tetragonal P42/nmc Hf0.5Zr0.5O2 with Mg substituting 3.12% of the cation sites and charge-compensating vacancies on 1.56% of the O sites, Zr16Hf15MgO63 SQS supercell, one configuration, matched to the polar phase's (001) plane at 0% biaxial strain, own lowest-energy orientation by r2SCAN+rVV10 => effective coordination number (ECN) of O 3.2, mean bond length at O sites 2.136 Å
Al3Sc [Pm-3m], free-standing 1.73 nm diameter [100] nanowire, 56 atoms per repeat, as Al42Sc14 by RPBE on rescaled r2SCAN geometries (remark: not checked against measurements) => per-atom excess energy E_exc vs. bulk (0 K) 0.352 eV atom⁻¹, effective surface energy γ_eff at 0 K (excess energy per nominal area) 1.39 J/m2
the reaction Mo(C6H6)* + O* → Mo(cyclo[CCHCHCHCHCH])* + OH* on Mo(110) by rev-vdW-DF2 (remark: this method missed its lab check) => Ea relative to separately adsorbed reactants 1.51 eV
pristine monoclinic ZrO2(-111), Cl atom (bonded to 2 Zr of the surface) of reacted SiHCl3 (split into Cl2HSi (on O and Zr) and Cl (on Zr)), adsorbate coverage of 0.75 per nm² by PBEsol ΔSCF on r2SCAN+rVV10 geometries (remark: its lab check passed, but had no case like this; other products may be lower) => BE(Cl 2p3/2) relative to E_vac of the surface prior to adsorption (single-line experimental calibration) 203.40 eV
gas-phase dissociative electron attachment e⁻ + NiCl2(NCMe) → NiCl(NCMe)⁻ + Cl, NCMe: acetonitrile by r2SCAN-D4//ωB97X-D3(BJ) (remark: not checked against measurements) => thermochemical onset at 0 K 2.00 eV
electron-attachment-induced fragmentation of vapor-phase GeF2Cl into GeFCl⁻ and neutral F by CCSD(T)//ωB97X-D3(BJ) (remark: not checked against measurements) => thermochemical onset at 0 K 1.95 eV
gas-phase dissociative electron attachment e⁻ + MgMe(NH2) → Mg(NH2) + CH3⁻ by PBE0-D3(BJ)//ωB97X-D3(BJ) (remark: not checked against measurements) => thermochemical onset at 0 K 2.67 eV
BH2F adsorbed on Rh(211) by rev-vdW-DF2 (remark: this method missed its lab check; some starts fell apart, so it may be short-lived) => ΔE_ads (negative for stable adsorption) -2.07 eV, formation energy E_f with respect to gaseous BH3, HF and H2 -3.50 eV
porous organosilicate glass (SiCOH) with two methyl groups to three Si (modelled as Si27C18O45H54), one CO molecule, at one cell's bottleneck, centred 2.83 Å from the nearest atom of the undisturbed glass, closest contact C to H 2.77 Å by rev-vdW-DF2 on r2SCAN+rVV10 geometries (remark: not checked against measurements; the glass is a bond-switching model; the top is approximate, as no saddle converged) => percolation barrier for permeation through the glass, measured from the free gas -0.16 eV, energy barrier for diffusion along the easiest path through the glass (highest point minus lowest-energy site) 0.11 eV
bare, unpassivated (100) TiN, F atom (in F5Mo; bonded to Mo) of the adsorbed product of the step MoF6 → MoF5* + F*, adsorbate coverage of 0.86 per nm² by RPBE ΔSCF on r2SCAN+rVV10 geometries (remark: not checked against measurements; the program warned about the relaxation's electronic state; may be in another magnetic state; the product may have lower forms) => ΔBE(F 1s) vs. F bonded to Mo in MoF6(g) (adsorbate-free surface work function Φ added) -7.19 eV
CdI2-type hafnium disulfide, Sn_Hf, at the chemical-potential limit giving the lowest formation energy, Δμ(Sn) = -0.52 eV, Δμ(Hf) = -4.37 eV (elemental references) by r2SCAN+rVV10 with HSE06 band edges (remark: not checked against measurements) => formation energy in the 0 charge state with the Fermi level at the valence band maximum 0.51 eV, formation energy in the -1 charge state with the Fermi level at the valence band maximum 2.02 eV, formation energy in the -2 charge state with the Fermi level at the valence band maximum 3.65 eV, defect formation energy with EF halfway between the VBM and CBM 0.51 eV
O-site N dopant in amorphous InGaZnO (In/Ga/Zn = 5/1/3), defect charge -1, nitride anion with one Zn–N bond of 1.97 Å and three In–N bonds of 2.08, 2.12 and 2.26 Å by DFT-r2SCAN (remark: a learned potential made the glass) => highest harmonic frequency from a partial Hessian of the defect atoms only 682 cm^-1, AIM charge q(N) of that atom -1.51 e